r2SCAN on HSE06 geometries run on diamond cubic Si in Fd-3m, interstitial Ru, charge 0, spin 1, about Td symmetry, nucleus: Si with 4 Si at 2.35 to 2.36 Å, 4.52 Å from the atom with the most spin, mean of 12 alike (remark: the isotropic part lacks core polarization) finished: ²⁹Si Fermi contact term = -10.6 MHz, anisotropic ²⁹Si hyperfine constant b (A∥ = a + 2b) = -0.93 MHz
ωB97X-D3(BJ) run on gaseous Ta(NtBu)(NMe2)⁺, doublet, cation of: (tert-butylimido)(dimethylamido)tantalum finished: zero-point energy E_ZP = 5.724 eV
HSE06-D3(BJ)//r2SCAN+rVV10 run on amorphous SiO2 film surface with an areal OH density of 4.1/nm², reaction [C7H17NO2Si]H* + Ru(EtCp)2 → [C7H17NO2Si]Ru(EtCp)* + EtCpH (Ru(EtCp)2 = bis(ethylcyclopentadienyl)ruthenium) at a full inhibitor layer of (3-aminopropyl)triethoxysilane (bound by APTES + H* → SiC7H18NO2* + C2H6O; 1.4 per nm²), 1.45 nm² of surface per supercell (remark: not checked against measurements; an unconfirmed saddle; one patch of a glass that a learned potential made; the slab has a lower form) finished: transition-state energy referenced to the reactants at infinite separation = 1.91 eV, activation barrier relative to the adsorbed state = 2.80 eV
CCSD(T)//ωB97X-D3(BJ) run on gas-phase ion-pair formation e⁻ + Ti(NMe2)(OH)2 → Ti(NMe2)(OH)⁺ + OH⁻ + e⁻ (remark: not checked against measurements) finished: minimum energy thermochemically required for the reaction at 0 K = 9.83 eV
DFT (r2SCAN) run on cation-codoped polar orthorhombic ZrO2 containing Sc (12.5% of cation sites) and Nb (12.5% of cation sites), fully relaxed at zero stress, one Zr24Sc4Nb4O64 special quasirandom structure, uniform switching path that exchanges the polar and spacer layers (remark: not checked against measurements; another path to the same state is lower) finished: activation barrier for ferroelectric switching = 53.9 meV per formula unit
r2SCAN + Landauer transport run on titanium-containing Σ = 3 (111)[1-10] symmetrical tilt (coherent twin) boundary in face-centred cubic Rh, substitutional solute on the Rh site, 5.33 atoms nm⁻² (remark: this method missed its lab check on pure metals' clean boundaries; may not be converged) finished: ΔRA relative to the clean boundary = 0.239 fΩ m², area-normalized resistance = 0.313 fΩ m², average probability of electron reflection = 40.9 %, Landauer conductance divided by cross-sectional area = 1.310 ×10¹⁵ S/m²
r2SCAN with HSE06 band edges run on B4 ZnO, Sb replacing Zn (Sb(Zn)), chemical potentials referenced to the elemental phases (remark: not checked against measurements) finished: formation energy (E_F = E_g/2) = 1.51 eV, q minimizing the formation energy E_f(q) at E_F = E_g/2 above the VBM = 2 e
PBEsol ΔSCF on r2SCAN+rVV10 geometries run on bare Mo(110), F atom (bonded to 3 Mo of the surface; one of 3 alike) of reacted ClF3 (split into Cl (on Mo) and 3 × F (on Mo)), coverage 0.89 per nm² (remark: not checked against measurements; other products may be lower) finished: core-level shift (CLS) of F 1s, after addition of the surface's pre-adsorption work function, with respect to the mean over the distinct F atoms bound to Cl in the free ClF3 molecule = -3.71 eV
hybrid DFT (HSE06) run on Si2N2O in Cmc2_1, no. 36, B replacing Si adjacent to an interstitial H atom (B(Si)–H(i)), charge -1, spin 1/2, about C1 symmetry, nucleus: N with 3 Si at 1.72 Å, 2.63 Å from the atom with the most spin (remark: this charge is never the stable one) finished: ¹⁴N A-tensor eigenvalue of smallest magnitude = 2.98 MHz, intermediate-magnitude principal value of the ¹⁴N hyperfine tensor = 3.00 MHz, ¹⁴N HFC tensor principal value of greatest magnitude = 7.71 MHz, core spin-polarisation contribution to the ¹⁴N Fermi contact term = -1.31 MHz
transition-state theory on HSE06-D3(BJ)//r2SCAN+rVV10 with a CCSD(T) cluster correction run on β-Si3N4(0001) with 6.0 NH2 and 6.0 NH per nm², etch step (*N)2(*NH)SiF + FNO(g) → (*N)2SiF2 + *NH(NO) (FNO breaking the Si-N back bond (to *NH)), 1.50 nm² cell (remark: r2SCAN+rVV10 missed its lab check on barriers; a lower path may exist) finished: log10 of the rate per empty site in s⁻¹ for gas-phase reactant at 1 Torr crossing the barrier at 25 °C = -21.0, log10 of the rate per empty site in s⁻¹ for gas-phase reactant at 1 Torr crossing the barrier at 250 °C = -12.0, log10 of the rate per empty site in s⁻¹ for gas-phase reactant at 1 Torr crossing the barrier at 600 °C = -7.0, log10 of the rate constant (s⁻¹) from the adsorbed state at 25 °C = -12.2, log10 of the rate constant (s⁻¹) from the adsorbed state at 250 °C = -2.3
rev-vdW-DF2 run on Mo((CH3)3CN)(N(CH3)2)2 adsorbed on Si-terminated hexagonal MoSi2(10-11) (remark: this method missed its lab check) finished: ΔE_form (ref. Mo(s), CH4(g), NH3(g), H2(g)) = 5.02 eV
CCSD(T)//PBE0-D3(BJ) run on gas-phase reaction AlH2(NiPr2) → AlH2 + NiPr2 (remark: not checked against measurements) finished: BDE at 298 K = 393.0 kJ/mol
hybrid DFT (HSE06) run on an O vacancy with added N near the interface of amorphous SiO2 on amorphous InGaZnO4, 1.2 Å into the amorphous InGaZnO4 from interface 2 (remark: one site in one model; an unsure charge correction; not checked against measurements) finished: binding energy of N relative to a free N atom (positive if bound), charge state -1 before and after binding = 5.86 eV
LAK run on WRh3 in P63/mmc (remark: not checked against measurements) finished: ballistic conductance per unit area across the (0001) plane = 0.772 ×10¹⁵ S/m², ballistic conductance per unit area across the (10-10) plane = 0.609 ×10¹⁵ S/m², ballistic conductance per unit area across the (11-20) plane = 0.598 ×10¹⁵ S/m², ballistic conductance per unit area across the (10-11) plane = 0.768 ×10¹⁵ S/m², ballistic conductance per area, mean over all planes = 0.711 ×10¹⁵ S/m²
rev-vdW-DF2//r2SCAN+rVV10 run on fluorinated (110)-oriented rutile SnO2 with a surface fluorine concentration of 9.3 atoms nm⁻², reaction SnH2* + F* + H2(g) → SnH3* + HF(g) at a top Sn atom (originally bonded to 5 O and 1 F), periodic surface cell, 1.29 nm² in area (remark: not checked against measurements; a state may be metastable; sensitive to the slab's thickness) finished: ligand-uptake reaction energy = 1.68 eV
r2SCAN+rVV10 run on single silicon adatom on a bare TiN(100) surface finished: shortest distance to an N atom at the transition state of the lowest-barrier hop = 2.05 Å, z_TS − z_top(clean) for the lowest-barrier hop = 1.59 Å, net atomic charge from Bader analysis at the saddle of the easiest hop = 0.47 e, magnitude of the Hirshfeld atomic spin population N↑ − N↓ of the adatom at the easiest hop's saddle point = 0.00 Bohr magnetons